{"formula": "trigonal Lu₂TeO₆", "sg": "P321", "xc": "r2SCAN meta-GGA", "atomic volume [A^3/atom]": 13.1}
{"formula": "Na3Cd2Cl7", "sg": "R-3m", "xc": "DD-r2SCANH with spin-orbit coupling", "computed bandgap [eV]": 6.17}
{"formula": "tetragonal CaCuN", "sg": "P4₂/mmc", "xc": "the RPA on formation and cohesion (on PBEsol's orbitals)", "ΔE_f^RPA [eV per atom]": -0.55, "cohesive energy in the random-phase approximation [eV per atom]": 3.73}
{"formula": "monoclinic NaFe₂O₃", "sg": "P2₁", "xc": "r2SCAN+U", "formation energy from the elements [eV per atom]": -1.67}
{"formula": "clinoenstatite (MgSiO3)", "sg": "P21/c", "xc": "r2SCAN0", "net magnetization [μB per atom]": 0.00}
{"formula": "monoclinic KCuAu₂S₂", "sg": "C2/m", "xc": "r2SCAN meta-GGA", "atomic volume [A^3/atom]": 25.6}
{"formula": "rhombohedral KLaS₂", "sg": "R-3m", "xc": "r2SCAN+rVV10", "formation energy from the elements [eV per atom]": -2.21}
{"formula": "trigonal AsSeI", "sg": "P3m1", "xc": "derived from diffusion Monte Carlo on cohesion (with LDA's fixed nodes, against r2SCAN+rVV10)", "reduction in cohesive energy by diffusion Monte Carlo [eV per atom]": 0.35}
{"formula": "orthorhombic Cs₂AgF₆", "sg": "Cmc2₁", "xc": "r2SCAN+rVV10", "remark": "the magnetic order is undecided", "maximum atomic magnetic moment μ_max [μ_B]": 0.37, "saturation magnetisation μ_0M_s [T]": 0.00, "energy advantage of parallel spin alignment over the best alternative arrangement [meV per magnetic atom]": 0.0}
{"formula": "monoclinic CuFeGe₂N₄", "sg": "Pc", "xc": "HSE06 hybrid DFT", "computed smallest direct gap [eV]": 2.21, "volumetric mass density [g/cc]": 5.90}
{"formula": "cubic CoRh₂Se₄", "sg": "Fd-3m", "case": "transition: Néel", "xc": "r2SCAN+rVV10 fit to orders, Monte Carlo", "Néel temperature from energy mapping [K]": 377}
{"formula": "rhombohedral BeB₄ON₄", "sg": "R3m", "xc": "r2SCAN meta-GGA", "volumetric mass density [g/cc]": 3.41, "energy above the lowest-energy combination of other phases [meV atom⁻¹]": 114, "atomisation energy per atom [eV per atom]": 6.64}
{"formula": "monoclinic K₆O₂(O₂)", "sg": "C2/m", "xc": "r2SCAN meta-GGA", "net magnetization [μB per atom]": 0.00}
{"formula": "cubic Nd₂MgTe₄", "sg": "Fd-3m", "xc": "DFT (PBE)", "remark": "4f moments left out", "net magnetization [μB per atom]": 0.00}
{"formula": "HoYO3", "sg": "R32", "xc": "optB86b-vdW", "atomic volume [A^3/atom]": 14.4}
{"formula": "tetragonal ZrCoGe", "sg": "P4/nmm", "xc": "r2SCAN meta-GGA", "shear modulus G [GPa]": 70, "modulus of elasticity in tension [GPa]": 177}
{"formula": "monoclinic Na₂AgI₄", "sg": "Cm", "xc": "r2SCAN+rVV10", "formation energy from the elements [eV per atom]": -0.89}
{"formula": "TlTaO4", "sg": "I41md", "xc": "r2SCAN+rVV10", "shear modulus G [GPa]": 46, "modulus of elasticity in tension [GPa]": 127}
{"formula": "K2AgPdF5", "sg": "P4/mmm", "xc": "r2SCAN+rVV10", "net magnetization [μB per atom]": 0.00}
{"formula": "half-Heusler TmNiBi", "xc": "r2SCAN meta-GGA", "atomic volume [A^3/atom]": 21.5}
{"formula": "tetragonal RbAgZnBr₄", "sg": "I-4", "xc": "r2SCAN meta-GGA", "computed smallest direct gap [eV]": 3.12}
{"formula": "rhombohedral Sr₄Fe₃ZrO₁₂", "sg": "R-3", "xc": "r2SCAN+U", "volumetric mass density [g/cc]": 5.51, "energy above the lowest-energy combination of other phases [meV atom⁻¹]": 25, "DOS at the Fermi level [per eV per atom]": 0.11}
{"formula": "CsBaCl3", "sg": "P4/mbm", "xc": "r2SCAN+rVV10", "atomic volume [A^3/atom]": 39.1}
{"formula": "monoclinic Sr₂VWO₆", "sg": "P2₁/c", "xc": "r2SCAN+U", "volumetric mass density [g/cc]": 6.82, "energy above the lowest-energy combination of other phases [meV atom⁻¹]": -18}
{"formula": "Cs5Cu4O9", "sg": "Imm2", "xc": "r2SCAN meta-GGA", "remark": "the magnetic order is undecided", "maximum atomic magnetic moment μ_max [μ_B]": 0.90, "saturation magnetisation μ_0M_s [T]": 0.03, "energy advantage of parallel spin alignment over the best alternative arrangement [meV per magnetic atom]": 0.0}
{"formula": "hexagonal SrAs", "sg": "P-62m", "xc": "r2SCAN+rVV10", "volumetric mass density [g/cc]": 4.42, "energy above the lowest-energy combination of other phases [meV atom⁻¹]": -22, "atomisation energy per atom [eV per atom]": 3.80}
{"formula": "hexagonal Lu₂ScIr₂Ga₃", "sg": "P-6m2", "xc": "DFT (PBE)", "net magnetization [μB per atom]": 0.00}
{"formula": "orthorhombic Sr₂NiO₄H₂", "sg": "Cmcm", "xc": "a learned potential, on a structure that the potential relaxed and DFT didn't", "volume of the MLFF-optimized structure without DFT optimization [A^3/atom]": 11.74, "MLIP formation energy (MLIP-relaxed structure, no DFT relaxation) [eV per atom]": -1.992, "ΔE_MLIP vs. competing phases (MLIP-relaxed, not DFT-relaxed) [meV atom⁻¹]": 121}
{"formula": "tetragonal ReAlGe", "sg": "I4mm", "xc": "r2SCAN meta-GGA", "shear modulus G [GPa]": 164.5, "modulus of elasticity in tension [GPa]": 390}
{"formula": "RbScSe2", "sg": "R-3m", "xc": "HSEsol", "computed smallest direct gap [eV]": 3.04, "volumetric mass density [g/cc]": 4.49, "energy above the lowest-energy combination of other phases [meV atom⁻¹]": -60}
{"formula": "ScB3C3", "sg": "Pm-3n", "xc": "DFT (PBE)", "computed bandgap [eV]": 0.00}
{"formula": "hexagonal LaPtSn", "sg": "P6₃mc", "xc": "r2SCAN meta-GGA", "formation energy from the elements [eV per atom]": -1.07}